First-principles data

fct iron platinum, (110) face, 11.4-Å-thick slab by EAM (force field) => E_surf 2.68 J m⁻²